Simulation summary

HSE06 run on wurtzite AlN [P63mc], Y on Al's site next to interstitial H, charge 0, spin 1/2, about Cs symmetry, nucleus: Al with 4 N at 1.87 to 1.89 Å, 4.08 Å from the atom with the most spin (remark: this charge is never the stable one; the isotropic part lacks core polarization) finished: smallest-magnitude principal value of the ²⁷Al hyperfine tensor = 13.2 MHz, ²⁷Al principal hyperfine constant A_ii (middle in magnitude) = 13.2 MHz, aluminum-27 A-tensor principal value with the largest magnitude = 17.7 MHz
HSE06 run on alpha-Al₂O₃, interstitial Ta (Taᵢ), charge 0, spin 1/2, about C1 symmetry, nucleus: Al with 5 O at 1.78 to 2.06 Å, 2.31 Å from the atom with the most spin (remark: the isotropic part lacks core polarization) finished: smallest-magnitude principal value of the ²⁷Al hyperfine tensor = -17.9 MHz, ²⁷Al principal hyperfine constant A_ii (middle in magnitude) = -20.0 MHz, aluminum-27 A-tensor principal value with the largest magnitude = -21.2 MHz